RPBE//rev-vdW-DF2 run on Si(CH3)(OC(CF3)(CHC(CF3)(O))) adsorbed on Cu(111) (remark: the same calculation in rev-vdW-DF2 missed its lab check) finished: formation energy w.r.t. CH₄(g), SiH₄(g), H₂O(g), HF(g) and H₂(g) = 12.89 eV
PBEsol run on CaZrO₃ (perovskite), (001) film at -1% biaxial strain, space group P21/m (remark: not checked against measurements) finished: ω_min of the optical phonons at Γ (20-atom cell, nonanalytic term excluded) = 84 cm⁻¹, frequency of the hardest optical Γ mode in the 20-atom cell with no LO-TO correction = 770 cm⁻¹
PBEsol ΔSCF on r²SCAN+rVV10 geometries run on gaseous N,N'-diisopropyl-N'',N''-dimethylguanidine (Hguan), C atom (bonded to H, N and 2 C; C-N 1.45 Å, C-C 1.52 to 1.53 Å), isolated molecule finished: C 1s core ionization energy (vacuum-level reference, calibrated using one measured peak) = 290.93 eV, C 1s binding energy shift relative to C bonded to 4 H in gas-phase CH₄ = 0.09 eV
one-shot HSE06 on r²SCAN+rVV10 orbitals and geometries run on free-standing (0001) film of 4 cation layers cut from hexagonal (P-3m1) La2O3, indexed on a 3.9 × 3.9 × 6.1 Å cell, 2×2 cell, with 7 H2O taken up on each face per 53 Å² cell (remark: the same calculation in r2SCAN+rVV10 missed its lab check; the film left that phase as it relaxed, and what it became depends on the search; the phase may yet survive in DFT) finished: [E(slab + n H₂O) − E(bare slab) − n E(H₂O)]/n = -0.921 eV
transition-state theory on r²SCAN+rVV10 run on Si(111) whose top-layer Si atoms each carry one F, etch step (*Si)3SiF + H2O(g) + H2O(g) → (*Si)3Si(OH) + HF(g) + H2O(g) (H2O replacing F, with a second H2O as the proton's relay), 1.15 nm² cell (remark: this method missed its lab check on barriers; the products lie above the transition state) finished: log10 of the first-order rate constant in s⁻¹ for reaction of the adsorbed reactant at 25 °C = 8.1, log10 of the first-order rate constant in s⁻¹ for reaction of the adsorbed reactant at 250 °C = 10.2, log10 of the first-order rate constant in s⁻¹ for reaction of the adsorbed reactant at 600 °C = 11.3
r2SCAN run on amorphous In-Ga-Zn-O (In:Ga:Zn = 2:3:1), Ga atom (neighbours O at 1.78, 1.80, 1.91 and 1.93 Å; nearest metal Ga at 2.95 Å; 4.72 Å from the defect) at an O vacancy (charge +1; the missing O was bonded to 1 In and 2 Ga; nearest metals Ga at 1.7 Å, In at 2.1 Å, Ga at 2.6 Å, Ga at 2.6 Å and Ga at 3.4 Å) (remark: a learned potential made the glass; this form is never the stable one in HSE06) finished: local s spin magnetization inside the PAW sphere = 0.004 electrons, atomic p spin population (PAW sphere) = 0.004 electrons, d-orbital spin population in the atom's PAW sphere = 0.001 electrons
rev-vdW-DF2 run on the reaction SiCl2F2* → SiCl2F* + F* on Si-terminated NiSi2(111) (remark: not checked against measurements) finished: reaction energy with each species adsorbed separately = -0.72 eV
r²SCAN on HSE06 geometries run on cubic diamond (C), substitutional Cl, charge -2, spin 1/2, about Cs symmetry, nucleus: C with 4 C at 1.54 to 1.56 Å, 2.55 Å from the atom with the most spin, mean of 2 alike (remark: in a test radical the isotropic part was over 25% off the all-electron value) finished: ¹³C isotropic hyperfine parameter a_iso = 12.4 MHz, b(¹³C) (where A∥ = a + 2b) = 1.09 MHz
r2SCAN run on an O vacancy near the interface of Al2O3 on 4H-SiC(0001), 5.3 Å into the amorphous Al2O3 from interface 2, the C face, (000-1), of 4H-SiC against Al2O3, at a site bonded to 3 Al (remark: one site in one model; a metastable level in HSE06; not converged with the cell's size; the same calculation in HSE06 missed its lab check) finished: (+1/0) charge transition level above the VBM of 4H-SiC = 1.39 eV
ωB97X-D3(BJ) run on gaseous Ag(CO)⁻, singlet, in loosely held pieces, anion of: carbonylsilver finished: ZPVE = 0.145 eV
HSE06 run on zincite (ZnO), As atom occupying an O lattice site, charge +1, spin 1, about C1 symmetry, nucleus: O with 4 Zn at 1.93 to 2.00 Å, 3.26 Å from the atom with the most spin, mean of 3 alike finished: PAW-sphere p spin population of the atom = 0.045 electrons
HSE06 (partly with r²SCAN force constants) + T-matrix and Boltzmann transport run on zinc-blende AlAs (F-43m), interstitial O, charge -2, no free-carrier scattering (remark: the same calculation in r2SCAN missed its lab check on dopants that give free carriers; the defect's scattering is probably a little low) finished: lattice thermal conductivity κ_L (300 K, 1e17 defects/cm³) = 99.7 W/mK, 300 K lattice thermal conductivity at a defect density of 1E18 cm-3 = 96.1 W/mK, lattice thermal conductivity at room temperature for a defect concentration of 1 × 10¹⁹ cm⁻³ = 74.3 W/mK, lattice thermal conductivity at room temperature for a defect concentration of 1 × 10²⁰ cm⁻³ = 33.9 W/mK, k_L (300 K, defect conc. 1e21 cm⁻³) = 11.9 W/mK